TiF4 on an otherwise clean Ru(0001) surface (intact molecule, surface coverage 0.99 nm^-2) was studied in rev-vdW-DF2, where its shortest bond from adsorbate Ti to surface Ru equals 2.49 Å.